First-principles data

tetragonal Ca2HfO6Zr (space group P4/mmm)
functional: r2SCAN
mean electron mass: 0.53 electron masses

hexagonal RhRu5 (space group P-6m2)
functional: PBEsol
energy of formation: 0.00 eV per atom

trigonal GaIn2N3 (space group P-3m1), +2.25% (10-10) biaxial strain, out-of-plane dimension fixed
functional: PBE0@PBE
calculated smallest direct gap: 1.899 eV

monoclinic Nb3O8V (space group P2/m), ε_biax = -1.5% in the (001) plane
functional: PBE
net moment: 0.21 μB per atom

Ba2Sb (space group I4/mmm)
functional: vdW-DF2
calculated band gap: 0.00 eV

Ti2PdNiSi4 (space group Pm)
functional: PBE
remark: doubtful: it includes the strain energy of another functional's geometry
energy of formation: -0.43 eV per atom

tetragonal Ba2CrO5Sr (space group I4/mcm)
functional: PBE+U
volume: 17.1 Å³ per atom

CuPt-ordered InAs0.5Sb0.5
functional: revPBE+D3(BJ)
volume: 31.4 Å³ per atom